W(110) on Mo2B(101) (CuAl2 structure) was studied in r2SCAN+rVV10, where its work of separation equals 5.43 J/m2, its work of adhesion (capped at twice the metal surface energy) equals 5.43 J/m2, its Young–Dupré contact angle equals 67 ° and its vertical distance across the interface equals 1.97 Å. a W (110)/Ta-ended TaN (0001) (tungsten carbide type) stack was studied in r2SCAN+rVV10, where its work of separation equals 6.88 J/m2, its work of adhesion (capped at twice the metal surface energy) equals 6.88 J/m2, its Young–Dupré contact angle equals 41 ° and its vertical distance across the interface equals 2.38 Å. hexagonal NbN (10-10)/monoclinic Ag2SiS3 (001) was studied in r2SCAN+rVV10 (remark: this method failed a lab check: work of separation), where its work of separation equals 0.50 J/m2. Within r2SCAN+rVV10, rhombohedral Y2C (10-14)/cubic Cu3VS4 (100) (remark: this method failed a lab check: work of separation) is found to have a work of separation of 1.62 J/m2. tetragonal NbAs (103)/C-type Gd2O3 (110) was studied in r2SCAN+rVV10 (remark: this method failed a lab check: work of separation), where its work of separation equals 1.23 J/m2. Within r2SCAN+rVV10, tetragonal Ga2AsP (100) [zincblende (110)]/tetragonal ScVO4 (101) is found to have a work of separation of 0.65 J/m2, a shortest nearest-neighbor distance across the interface of 2.00 Å and an interface dipole Δ of 0.87 eV. cubic LaRu2 (111)/bcc Nb (110) was studied in r2SCAN+rVV10, where its work of separation equals 3.32 J/m2, its shortest nearest-neighbor distance across the interface equals 2.36 Å and its contact potential difference Φ(LaRu2) − Φ(Nb) equals -2.62 eV. Within r2SCAN+rVV10, a CuZn (110)/β-YF3-type YF3 (010) stack (remark: this method failed a lab check: a work of adhesion's change between two substrates) is found to have a work of separation of 0.34 J/m2, a work of adhesion (capped at twice the metal surface energy) of 0.34 J/m2 and a Young–Dupré contact angle of 142 °. Within r2SCAN+rVV10, Pnma YScO3(100) on Pnnm InS(100) is found to have a work of separation of 0.57 J/m2, a shortest nearest-neighbor distance across the interface of 2.22 Å and an interface dipole Δ of -1.27 eV. a W (110)/N-ended TaN (0001) (tungsten carbide type) stack was studied in r2SCAN+rVV10, where its work of separation equals 5.77 J/m2, its work of adhesion (capped at twice the metal surface energy) equals 5.77 J/m2, its Young–Dupré contact angle equals 62 ° and its vertical distance across the interface equals 1.52 Å. Within r2SCAN+rVV10, Cmcm Fe3Al2Si4(001) on Pmc21 AlGaN2(010) [wurtzite (10-10)] (remark: this method failed a lab check: work of separation) is found to have a work of separation of 2.60 J/m2. Within r2SCAN+rVV10, half-Heusler ZrCoBi (110)/cubic Rb2S (110) is found to have a work of separation of 0.98 J/m2, a shortest nearest-neighbor distance across the interface of 2.34 Å and an interface dipole Δ of 2.71 eV. Within r2SCAN+rVV10, hexagonal NbSe2 (0001)/scheelite-type HfGeO4 (112) (remark: this method failed a lab check: work of separation) is found to have a work of separation of 0.45 J/m2. Within r2SCAN+rVV10, hexagonal MgB2 (10-11)/half-Heusler LiZnN (110) (remark: this method failed a lab check: work of separation) is found to have a work of separation of 2.04 J/m2. Within r2SCAN+rVV10, hexagonal GaN (11-20)/orthorhombic Ta3N5 (110) is found to have a work of separation of 1.67 J/m2, a shortest nearest-neighbor distance across the interface of 1.93 Å and an interface dipole Δ of 0.54 eV. Within r2SCAN+rVV10, rhombohedral Y2C (10-14)/CdSb-type ZnAs (100) (remark: this method failed a lab check: work of separation) is found to have a work of separation of 2.30 J/m2.